Simulation summary

Q: What does DD-r2SCAN give for W substituting for In in ZnGaInO<sub>4</sub> (P2/m) (cation-ordered structure, In site coordinated by 6 O, average distance 2.19 Å, total magnetic moment 0 μB for q = +3 and 1 μB for q = +2) (remark: such values missed their lab check)?
A: The relaxation energy in charge state +3, from the equilibrium geometry of charge state +2 is 1.17 eV, the Huang–Rhys factor in charge state +3, starting from the geometry of charge state +2 is 55, the effective harmonic phonon energy of the q = +3 potential energy curve in the +3/+2 configuration coordinate diagram is 18 meV, the relaxation energy in charge state +2, from the equilibrium geometry of charge state +3 is 1.26 eV, the Huang–Rhys factor in charge state +2, starting from the geometry of charge state +3 is 65 and the effective harmonic phonon energy of the q = +2 potential energy curve in the +3/+2 configuration coordinate diagram is 16 meV.

Q: What does r2SCAN ΔSCF on r2SCAN+rVV10 geometries give for a Si atom (in H6NSi2; bonded to 3 H and N; one of 2 alike) of reacted trisilylamine (split into H6NSi2 (on Si) and SiH3 (on O)) on dried amorphous SiO2, with strained, exposed Si and 1.4 free OH per nm² (coverage 0.69 per nm²) (remark: its lab check passed, but had no case like this; one small patch, and a learned potential made the glass; the surface is metastable, as it has a lower form; other products may be lower)?
A: The BE(Si 2p3/2) relative to E<sub>vac</sub> of the surface prior to adsorption (single-line experimental calibration) is 106.93 eV, the Si 2p3/2 binding energy shift relative to the substrate peak is -1.88 eV, the Si 2p3/2 XPS shift due to initial-state effects, measured from the substrate's own peak is -1.74 eV and the final-state (screening) contribution to the Si 2p3/2 binding energy shift from the substrate line is -0.14 eV.

Q: What does transition-state theory on r2SCAN+rVV10 with PBEsol's prefactor give for an isolated Rh adatom at an In-alloyed A-type step edge on Rh(111) (In in alternate edge sites) (remark: this method missed its lab check on barriers; the program warned about an electronic state; the slab's magnetism may be an artefact; the added element's arrangement is assumed; the prefactor is assumed, and may be tenfold off; only a scale, as the barrier is under 3 kT)?
A: The exchange rate per path for step descent at 400 °C is 1.7e+11 s⁻¹.

Task: estimate the LAK on r2SCAN geometries result for Sn-doped InGaZnO<sub>4</sub> (R3m, 11.1% of Ga sites substituted, 1.4×10²¹ cm⁻³) (Ga and Zn on separate crystal planes, periodically arranged neutral dopants, cell fixed to the undoped r2SCAN one, spin-orbit interaction omitted) (remark: not checked against measurements).
Answer: doping-induced valence band edge shift (aligned at the host cores) -0.038 eV, unfolded spectral weight of the valence band maximum 97 %, Sn contribution to the valence band maximum 0.1 %, change in CBM energy due to doping, with the host atom cores as reference -0.166 eV, spectral weight retained by the conduction band edge 98 % and projection of the CBM state onto Sn 5.3 %

Task: estimate the r²SCAN result for Zn on Al's site next to interstitial H in alpha-Al2O3 (R-3c) (charge 0, atom: Zn with 6 O at 1.85 to 2.40 Å, part of the defect).
Answer: ground-state Bader charge of Zn 1.33 e

Q: What does r2SCAN with a full core hole give for an O atom (neighbours Ga at 2.01 Å (which has 5 O), In at 2.03 Å (4 O), In at 2.27 Å (5 O), In at 2.27 Å (5 O); 2.59 Å from the defect) at an O vacancy (charge 0; the missing O was bonded to 4 In; nearest metals In at 1.7 Å, In at 1.9 Å, In at 2.4 Å, In at 2.7 Å and In at 3.6 Å) in amorphous In-Ga-Zn-O (In:Ga:Zn = 2:1:1) (1 eV line broadening, absolute energy scale set by the measured peak of ZnO) (remark: not checked against measurements; a learned potential made the glass)?
A: The cross section at the 1st of 3 maxima in the O K-edge NEXAFS spectrum is 0.79 Mb, the O K-edge XAS peak cross-section (peak 2 of 3) is 0.97 Mb and the O K-edge XANES peak cross-section (peak 3 of 3) is 0.73 Mb.

Task: estimate the r2SCAN+rVV10 result for the reaction MoOF4 → MoF4* + O* on clean molybdenum (110) surface (cell footprint 1.12 nm²).
Answer: Bader charge of the reacting O atom at the transition state -1.12 e

Q: What does PBEsol on r2SCAN geometries give for the (0001) lamella of four cubic-stacked layers in InP (P6<sub>3</sub>mc) (both boundaries taken together)?
A: The potential energy offset for electrons across the fault, cation-face side minus anion-face side is -0.041 eV.